Compound; Symmetry; System; Method; Remark; Result
PtAg3; Pm-3m, cubic; Au replacing Ag, 1 in 24; r2SCAN meta-GGA; -; electronic DOS in a window of about ±0.4 eV centered on the Fermi energy 0.295 states/eV per atom
ThIrBi; F-43m; (110) surface, 12.0 Å film; HISS; -; E_vac − E_CBM 3.56 eV
TiAl6; C2/m, monoclinic; -; HISS; -; electronic DOS in a window of about ±0.4 eV centered on the Fermi energy 0.441 states/eV per atom
In5NP3As; Cm, monoclinic; (010) facet, 4.0 Å film; HSE06 hybrid DFT; -; E_vac − E_VBM 5.94 eV
Cu2ZrF8; I422; (101) surface, 14.1 Å film; r2SCAN meta-GGA; -; magnetic moment per atom 0.18 Bohr magnetons per atom
Mg4IrPtSi2; P-6m2, hexagonal; -; rMS-RPBEl; doubtful: it includes the strain energy of another functional's geometry; formation energy from the elements -0.58 eV/atom
orthorhombic germanium selenide; -; O replacing Se, 1 in 16; optB86b-vdW; doubtful: it includes the strain energy of another functional's geometry; substitution energy E_sub -1.46 eV
ZnSnBi2; I-42d, tetragonal; (110) facet, 6.9 Å film; HSE06 hybrid DFT; doubtful; calculated E_g 0.23 eV